When monoclinic FePd2Ni5 in C2/m, monoclinic is calculated with PBEsol+DMFT, the largest paramagnetic-state d-shell local moment at long times is 2.534 μB and the largest instantaneous d-electron local moment is 2.767 μB.
When the (11-20) face of rhombohedral RbLi2YCl6 in R-3, rhombohedral (6.5 Å film) is calculated with HSE06, the surface energy is 0.19 J/m2.
When orthorhombic Pt5PdCo4Ni2 in Imm2, orthorhombic is calculated with r2SCAN (remark: doubtful: the run may have ended in a false, metastable or unconverged electronic or spin state), the volume per atom is 13.3 Å3/atom.
We ran PET-OMat-S (machine-learned potential) on tetragonal Ag4Zn5 in I4/mmm, tetragonal (remark: without LO-TO splitting) and found that its maximum zone-center phonon frequency (no LO-TO splitting) is 164 cm^-1.
When neutral platinum on the silicon site (9-fold site) in rhombohedral Pt2NiSi4 in R-3m, rhombohedral (28-atom cell) is calculated with HSE06, the density of states within about 0.4 eV of the Fermi energy is 0.276 states/eV per atom.
When a substitutional copper impurity at the iron site (13-fold site) in hexagonal Fe2Si in P-62m, hexagonal (1 in 18) is calculated with r2SCAN+rVV10, the density of states within about 0.4 eV of the Fermi energy is 0.458 states/eV per atom, the spin polarization P close to the Fermi level is -61.99 %, the total spin magnetic moment of the cell is 35.95 μB and the largest atomic spin magnetic moment is 2.643 μB.
We ran BLYP on the (100) surface of LaIrAl3 in I4mm (4.3 Å film) (remark: doubtful: it includes the strain energy of another functional's geometry) and found that its surface energy is 0.90 J/m2.
When monoclinic CdSb2Se4 in C2/m, monoclinic is calculated with HSE06+D3(BJ), the theoretical max. energy gap near E_F is 0.863 eV and the theoretical energy gap between occupied and unoccupied states is 0.863 eV.
When the (100) surface of PbB2Se4 in I422 (7.4 Å film) is calculated with HSE06, the theoretical direct band gap is 2.409 eV.
We ran SevenNet-l3i5 (machine-learned potential) on Zr2AlFe7Au2 in Pm (far pair) and found that its defect pairing energy (negative when pairing is favourable) is -0.152 eV.
We ran HSE06 on the (110) face of orthorhombic Pt3Sn2 in Pnma, orthorhombic (8.9 Å film) and found that its theoretical band gap E_g is 0.00 eV.
We ran PBEsol+D3(BJ) on In substituting for Zn (site 1 of 3) in Mg2Zn3Se2Te3 in Cm (1 in 9) (remark: doubtful: the moment doesn't fit the electron count, so bands are partly filled on this k-mesh) and found that its total spin magnetic moment of the cell is 0.877 μB and its largest atomic spin magnetic moment is 0.172 μB.
When a substitutional sodium impurity at the rubidium site in cubic RbKCl2 in Fm-3m, cubic (1 in 8) is calculated with r2SCAN, the a-axis length is 7.665 angstrom, the avg. dopant–NN distance (8 neighbors) is 3.211 angstrom and the ΔV/V (per-atom volumes) is -1.929 %.
We ran HSE06 on the (010) face of monoclinic La2WMoC3 in Cm, monoclinic (6.8 Å film) (remark: doubtful: it includes the strain energy of another functional's geometry) and found that its surface energy is 1.67 J/m2.
We ran r2SCAN on the (110) face of tetragonal Sc5AuAl4 in P4/mmm, tetragonal (7.1 Å film) and found that its average nearest-neighbor distance ⟨d_NN⟩ is 2.885 angstrom, its vertical distance between the film's topmost and bottommost nuclei is 5.061 angstrom and its shortest interatomic distance is 2.756 angstrom.
We ran bond-order (force field) on Cd4ZnTe5 in Cm and found that its lowest q = 0 optical phonon frequency ν_opt (minus sign if imaginary) is 52.84 cm^-1.
When Cd substituting for In (site 1 of 2) in CsLaIn2I6 in R3 (25% Cd) is calculated with PBEsol (remark: doubtful: the moment doesn't fit the electron count, so bands are partly filled on this k-mesh), the total spin magnetic moment of the cell is 0.777 μB and the largest atomic spin magnetic moment is 0.299 μB.
When a substitutional cadmium impurity at the aluminum site in tetragonal AuCu2AlS4 in I-42m, tetragonal (1 in 4) is calculated with r2SCAN, the a-axis length is 5.377 angstrom, the cell length c is 10.70 angstrom, the avg. dopant–NN distance (4 neighbors) is 2.507 angstrom and the ΔV/V (per-atom volumes) is 1.538 %.
When the (010) face of orthorhombic Fe2CoNi3 in Cmmm, orthorhombic (15.7 Å film) is calculated with r2SCAN, the net spin moment is 1.67 Bohr magnetons per atom.
When the (101) face of tetragonal Mg2TaPt3 in P4/mmm, tetragonal (11.1 Å film) is calculated with r2SCAN, the vacuum work function is 4.22 eV.
When a substitutional indium impurity at the antimony site in cubic MnRhSb in F-43m, cubic (1 in 8) is calculated with rVV10 (remark: doubtful: it includes the strain energy of another functional's geometry), the energy of substitution is 0.86 eV.
When the (101) face of tetragonal Cs2TeCl4I2 in I4/mmm, tetragonal (18.8 Å film) is calculated with PET-OMat-S (machine-learned potential), the surface energy is 0.02 J/m2.
We ran mBEEF on Tl substituting for In (next to 10 In and 2 Y) in YIn7 in Fm-3m (1 in 28) and found that its density of states within about 0.4 eV of the Fermi energy is 0.469 states/eV per atom.
When a substitutional zinc impurity at the lithium site in hexagonal LiBa2CuP2 in P-6m2, hexagonal (1 in 4) is calculated with HSE06 (remark: doubtful: a missing or small moment may come from starting with too little spin, or none), the theoretical energy gap between occupied and unoccupied states is 0.000 eV, the total spin magnetic moment of the cell is 0.000 μB and the largest atomic spin magnetic moment is 0.000 μB.